Calculated properties

* Ga3P2As (P3m1), +0.8% biaxial strain in the (0001) plane: GFN1-xTB (tight binding) elastic strain energy 1.258 meV atom⁻¹, mean biaxial stress (tension positive) 1.072 GPa
* GeBi$_2$Sb$_2$Se$_7$ (P3m1), +1% biaxial (0001) strain at constant perpendicular cell length: rVV10 elastic strain energy 1.899 meV atom⁻¹, mean biaxial stress (tension positive) 1.058 GPa
* NbTi$_2$Si$_6$ (C222), -0.75% strain applied along the [010] axis: PET-OMAD-S (machine-learned potential) elastic strain energy 0.664 meV atom⁻¹, uniaxial stress (+ tensile, − compressive) -2.030 GPa
* Ni$_3$Cu (I4/mmm), -3% strain applied along the [110] axis: SevenNet-l3i5 (machine-learned potential) elastic strain energy 7.318 meV atom⁻¹, uniaxial stress (+ tensile, − compressive) -7.415 GPa
* KLaTi$_2$O$_6$ (I$\bar{4}$2m), +2% strain along the [001] axis, no transverse cell relaxation: PET-OMat-S (machine-learned potential) elastic strain energy 4.216 meV atom⁻¹, uniaxial stress (+ tensile, − compressive) 5.407 GPa
* In2GaAlSb4 (Pm), +1.6% biaxial strain in the (100) plane, other dimensions held: DFT (PBEsol) elastic strain energy 4.696 meV atom⁻¹, mean biaxial stress (tension positive) 1.470 GPa
* In$_4$Al$_4$P$_4$Sb$_3$As (R3m), under biaxial strain of +1% in the (0001) plane: DFT (PBE) elastic strain energy 2.053 meV atom⁻¹, mean biaxial stress (tension positive) 1.185 GPa
* hexagonal InGaO3 (P63/mmc), +3% uniaxial strain along [0001], other dimensions held: DFT (PBEsol) elastic strain energy 8.101 meV atom⁻¹, uniaxial stress (+ tensile, − compressive) 7.713 GPa
* zinc-blende BP (F-43m), -1.5% uniaxial strain along [111]: PBE+D3(BJ) elastic strain energy 3.539 meV atom⁻¹, uniaxial stress (+ tensile, − compressive) -6.560 GPa
* In$_2$Ga$_2$As$_3$Sb (R3m), +0.75% strain applied along the [0001] axis: DFT (PBEsol) elastic strain energy 0.374 meV atom⁻¹, uniaxial stress (+ tensile, − compressive) 0.764 GPa
* Mg$_3$ZnSn$_2$O$_8$ (R$\bar{3}$m), -0.8% strain applied along the [0001] axis: PET-OMat-S (machine-learned potential) elastic strain energy 0.548 meV atom⁻¹, uniaxial stress (+ tensile, − compressive) -1.776 GPa
* TiVSi$_4$ (Amm2), under biaxial strain of +1.2% in the (010) plane: DFT (PBEsol) elastic strain energy 3.050 meV atom⁻¹, mean biaxial stress (tension positive) 3.074 GPa